Pca2₁ Hf0.5Zr0.5O2 with 3.12% Ca on cation sites, compensated by vacancies on 1.56% of O sites, (111) film, ε_xx = ε_yy = +1%, single SQS cell (Zr16Hf15CaO63), lowest unconstrained switching pathway found, 32 f.u. switched by HSE06 on r2SCAN+rVV10 geometries (remark: not checked against measurements) => energy barrier for polarization reversal 37.5 meV per formula unit
polar orthorhombic ZrO2 (space group Pca2_1) with 3.12% of the cations replaced by Al and 3.12% by Ta, 0 GPa, one Zr30AlTaO64 quasirandom supercell, spatially uniform +P to −P switching, cross-plane oxygen motion through Pbcm by LDA (remark: not checked against measurements) => energy barrier for polarization reversal 127.0 meV per formula unit, relative energy of the reversed state (initial state = 0, dopants not redistributed) -1.7 meV per formula unit, P_s along c (ΔP/2) 69.0 μC cm⁻²
wurtzite AlN with Lu on 8.33% of the cation sites, (0001) film at -3% biaxial strain, one quasi-random Al44Lu4N48 cell, lowest unconstrained path found for polarization reversal in 48 formula units by LDA (remark: not checked against measurements) => energy barrier for polarization reversal 87.3 meV per formula unit
polar orthorhombic (Pca21) ZrO2 with Ce on 6.25% of the cation sites, (111) film with ε_xx = ε_yy = -2% in the film plane, one Zr30Ce2O64 SQS supercell, homogeneous reversal via space group Pbcm, O atoms traversing the cation planes by HSE06 on r2SCAN+rVV10 geometries (remark: not checked against measurements) => energy barrier for polarization reversal 149.1 meV per formula unit
charge-compensated Y/Sc co-doped polar orthorhombic ZrO2 (Pca2_1) with Y on 3.12% and Sc on 3.12% of cation sites and vacancies on 1.56% of O sites, σ = 0, Zr30YScO63 SQS (one configuration), homogeneous P reversal through P4_2/nmc by LDA (remark: not checked against measurements) => energy barrier for polarization reversal 26.8 meV per formula unit, relative energy of the reversed state (initial state = 0, dopants not redistributed) 7.2 meV per formula unit, P_s along c (ΔP/2) 51.5 μC cm⁻²
wurtzite-type Al0.67Sc0.33N with gallium substituted on 50% of the cation sites, zero stress, one Ga24Sc16Al8N48 SQS supercell, best unconstrained minimum-energy path found for switching 48 f.u. by r²SCAN (remark: not checked against measurements) => energy barrier for polarization reversal 75.7 meV per formula unit
polar orthorhombic (Pca21) Hf0.5Zr0.5O2, (001) film at +3% biaxial strain, one quasi-random Hf16Zr16O64 cell, uniform polarization reversal with the polar and spacer layers swapping roles by r2SCAN+rVV10 (remark: not checked against measurements; the path passes a structure below both polar states) => energy barrier for polarization reversal 7.7 meV per formula unit
polar orthorhombic Hf0.5Zr0.5O2 (space group Pca2_1) with 3.12% of the cations replaced by In and 3.12% by Ta, 0 GPa, one Hf15Zr15InTaO64 quasirandom supercell, spatially uniform +P to −P switching, cross-plane oxygen motion through Pbcm by LDA (remark: not checked against measurements) => energy barrier for polarization reversal 146.6 meV per formula unit, relative energy of the reversed state (initial state = 0, dopants not redistributed) 0.1 meV per formula unit, P_s along c (ΔP/2) 67.0 μC cm⁻²
(Mg, Si)-codoped w-AlN with Mg on 12.5% and Si on 12.5% of cation sites, zero external stress, single Al36Mg6Si6N48 SQS cell, concerted ferroelectric switching via layered hexagonal geometry by r²SCAN (remark: not checked against measurements) => energy barrier for polarization reversal 234.9 meV per formula unit, relative energy of the reversed state (initial state = 0, dopants not redistributed) -1.0 meV per formula unit, P_s along c (ΔP/2) 134.4 μC cm⁻²
polar orthorhombic (Pca21) HfO2 with Zr on 50% of the cation sites, with the dopants filling adjacent cation planes in turn, normal to the polar phase's c axis, stress-free, Hf16Zr16O64 cell, uniform polarization reversal through the tetragonal structure by r²SCAN (remark: not checked against measurements) => energy barrier for polarization reversal 60.7 meV per formula unit, relative energy of the reversed state (initial state = 0, dopants not redistributed) 0.0 meV per formula unit, P_s along c (ΔP/2) 51.9 μC cm⁻²
polar orthorhombic HfO2 (space group Pca2_1) with 12.5% of the cations replaced by La and 6.25% by Mo, zero stress, single Hf26La4Mo2O64 SQS cell, homogeneous polarization switching with polar and spacer layers interchanged by r²SCAN (remark: not checked against measurements) => energy barrier for polarization reversal 19.9 meV per formula unit, relative energy of the reversed state (initial state = 0, dopants not redistributed) 16.0 meV per formula unit, P_s along c (ΔP/2) 40.7 μC cm⁻²
Pca2₁ ZrO2 with 3.12% Co on cation sites, compensated by vacancies on 1.56% of O sites, σ = 0, Zr31CoO63 SQS (one configuration), homogeneous P reversal through P4_2/nmc by GGA-PBEsol (remark: not checked against measurements) => energy barrier for polarization reversal 31.0 meV per formula unit, relative energy of the reversed state (initial state = 0, dopants not redistributed) 8.5 meV per formula unit, P_s along c (ΔP/2) 49.9 μC cm⁻²
Pca2₁ HfO2 with 12.5% Nd on cation sites, compensated by vacancies on 3.12% of O sites, zero stress, one Hf28Nd4O62 SQS supercell, best unconstrained minimum-energy path found for switching 32 f.u. by LDA (remark: not checked against measurements; the polar phase is strongly distorted) => energy barrier for polarization reversal 68.2 meV per formula unit
Pca2₁ Hf0.5Zr0.5O2 with 6.25% Sc on cation sites, compensated by vacancies on 1.56% of O sites, (001) layer under equibiaxial strain of +2%, one Hf15Zr15Sc2O63 special quasi-random cell, domain-wall-free polarization reversal through the tetragonal phase by LDA (remark: not checked against measurements; the tetragonal structure is distorted) => energy barrier for polarization reversal 44.3 meV per formula unit, relative energy of the reversed state (initial state = 0, dopants not redistributed) 5.9 meV per formula unit, P_s along c (ΔP/2) 47.1 μC cm⁻²
wurtzite ZnO with Mg on 75% of the cation sites, stress-free, one quasi-random Mg36Zn12O48 cell, uniform polarization reversal through the layered hexagonal structure by r2SCAN+rVV10 (remark: not checked against measurements; the path passes a structure below both polar states) => energy barrier for polarization reversal 11.7 meV per formula unit
wurtzite-type AlN with gadolinium substituted on 8.33% of the cation sites, ε = +2% (biaxial), (0001) film, Al44Gd4N48 SQS supercell, collective wurtzite-to-wurtzite inversion via the layered-hexagonal geometry by LDA (remark: not checked against measurements) => energy barrier for polarization reversal 252.8 meV per formula unit, relative energy of the reversed state (initial state = 0, dopants not redistributed) 0.6 meV per formula unit
Pca2₁ Hf0.5Zr0.5O2 with 6.25% Gd on cation sites, compensated by vacancies on 1.56% of O sites, (111)-oriented film at -1% epitaxial strain, biaxial, one Hf15Zr15Gd2O63 special quasirandom structure, uniform switching in which polar layers become spacers and vice versa by r2SCAN+rVV10 (remark: not checked against measurements) => energy barrier for polarization reversal 49.5 meV per formula unit, relative energy of the reversed state (initial state = 0, dopants not redistributed) 20.0 meV per formula unit, P_s along c (ΔP/2) 51.1 μC cm⁻², out-of-plane spontaneous polarization 30.1 μC cm⁻²
w-AlN:B with B at 25% of cation sites, located in every other (0001) cation plane, mechanically free, Al36B12N48 cell, lowest of the unconstrained pathways found for reversing the polarization of 48 formula units by r²SCAN (remark: not checked against measurements) => energy barrier for polarization reversal 62.1 meV per formula unit
polar orthorhombic (Pca21) ZrO2 with Be on 3.12% of the cation sites and compensating vacancies on 1.56% of the O sites, stress-free, one quasi-random Zr31BeO63 cell, uniform polarization reversal with oxygen crossing the cation planes, through Pbcm by LDA (remark: not checked against measurements) => energy barrier for polarization reversal 129.9 meV per formula unit, relative energy of the reversed state (initial state = 0, dopants not redistributed) 10.4 meV per formula unit, P_s along c (ΔP/2) 70.8 μC cm⁻²
ZrO2:(La,F) in the polar Pca2₁ phase, 3.12% cation-site La and 1.56% anion-site F, zero stress, one Zr31LaO63F SQS supercell, best unconstrained minimum-energy path found for switching 32 f.u. by LDA (remark: not checked against measurements; its saddle is one of uniform reversal) => energy barrier for polarization reversal 32.4 meV per formula unit
polar orthorhombic (Pca21) HfO2 with In on 12.5% of the cation sites and Ta on 12.5% of the cation sites, stress-free, one quasi-random Hf24In4Ta4O64 cell, uniform polarization reversal with oxygen crossing the cation planes, through Pbcm by r2SCAN+rVV10 (remark: not checked against measurements) => energy barrier for polarization reversal 155.5 meV per formula unit, relative energy of the reversed state (initial state = 0, dopants not redistributed) 1.8 meV per formula unit, P_s along c (ΔP/2) 68.6 μC cm⁻²
substoichiometric polar Pca2_1 HfO2 with uncompensated oxygen vacancies occupying 3.12% of the O sublattice, (001) film at 0% biaxial strain, Hf32O62 cell, uniform polarization reversal with oxygen crossing the cation planes, through Pbcm by LDA (remark: not checked against measurements) => energy barrier for polarization reversal 139.6 meV per formula unit, relative energy of the reversed state (initial state = 0, dopants not redistributed) 0.0 meV per formula unit, P_s along c (ΔP/2) 66.0 μC cm⁻²
Pca2₁ Hf0.5Zr0.5O2 with 6.25% La on cation sites, compensated by vacancies on 1.56% of O sites, (001)-oriented film at +1% epitaxial strain, biaxial, one Hf15Zr15La2O63 special quasirandom structure, uniform switching in which polar layers become spacers and vice versa by r2SCAN+rVV10 (remark: not checked against measurements) => energy barrier for polarization reversal 34.8 meV per formula unit, relative energy of the reversed state (initial state = 0, dopants not redistributed) 23.5 meV per formula unit, P_s along c (ΔP/2) 39.8 μC cm⁻²
wurtzite-structure AlN, stress-free, lowest unconstrained path found for polarization reversal in 48 formula units by GGA-PBEsol (remark: not checked against measurements) => energy barrier for polarization reversal 92.5 meV per formula unit
Pca2₁ Hf0.5Zr0.5O2 with 6.25% Al on cation sites, compensated by vacancies on 1.56% of O sites, (111) layer under equibiaxial strain of 0%, one Hf15Zr15Al2O63 special quasi-random cell, domain-wall-free polarization reversal through the tetragonal phase by LDA (remark: not checked against measurements; the tetragonal structure is distorted) => energy barrier for polarization reversal 50.2 meV per formula unit, relative energy of the reversed state (initial state = 0, dopants not redistributed) 37.7 meV per formula unit, P_s along c (ΔP/2) 47.0 μC cm⁻²
(Zn, Si)-codoped w-GaN with Zn on 25% and Si on 25% of cation sites, zero external stress, single Ga24Zn12Si12N48 SQS cell, concerted ferroelectric switching via layered hexagonal geometry by HSE06 on r2SCAN+rVV10 geometries (remark: not checked against measurements) => energy barrier for polarization reversal 496.1 meV per formula unit
Pca21-phase HfO2 with calcium on 3.12% of its cation sites, 1.56% of its O sites vacant to compensate and a further 1.56% vacant without compensation, zero stress, single Hf31CaO62 SQS cell, homogeneous polarization switching with polar and spacer layers interchanged by HSE06 on r2SCAN+rVV10 geometries (remark: not checked against measurements) => energy barrier for polarization reversal 66.6 meV per formula unit
wurtzite-type ZnO with magnesium substituted on 16.7% of the cation sites, (0001) film, ε_xx = ε_yy = -1%, single SQS cell (Zn40Mg8O48), lowest unconstrained switching pathway found, 48 f.u. switched by r2SCAN+rVV10 (remark: not checked against measurements) => energy barrier for polarization reversal 67.7 meV per formula unit
polar orthorhombic (Pca21) HfO2 with Ni on 3.12% of the cation sites and compensating vacancies on 1.56% of the O sites, stress-free, one quasi-random Hf31NiO63 cell, uniform polarization reversal with the polar and spacer layers swapping roles by GGA-PBEsol (remark: not checked against measurements; another path to the same state is lower) => energy barrier for polarization reversal 96.8 meV per formula unit
HfO2 doped with 12.5% V (cation-site basis) in the polar orthorhombic Pca2_1 phase, with 3.12% cation vacancies (cation-site basis) as charge compensation, zero stress, single Hf27V4O64 SQS cell, homogeneous polarization switching with polar and spacer layers interchanged by HSE06 on r2SCAN+rVV10 geometries (remark: not checked against measurements; may be too low, as this method's own top may lie elsewhere) => energy barrier for polarization reversal 40.6 meV per formula unit
wurtzite-type Ga0.75Sc0.25N with lanthanum substituted on 4.17% of the cation sites, zero external stress, single Ga34Sc12La2N48 SQS cell, concerted ferroelectric switching via layered hexagonal geometry by r²SCAN (remark: not checked against measurements) => energy barrier for polarization reversal 276.9 meV per formula unit, relative energy of the reversed state (initial state = 0, dopants not redistributed) 6.9 meV per formula unit, P_s along c (ΔP/2) 117.1 μC cm⁻²
polar orthorhombic (Pca21) Hf0.5Zr0.5O2 with Ti on 6.25% of the cation sites, stress-free, one quasi-random Hf15Zr15Ti2O64 cell, lowest unconstrained path found for polarization reversal in 32 formula units by GGA-PBEsol (remark: not checked against measurements) => energy barrier for polarization reversal 50.1 meV per formula unit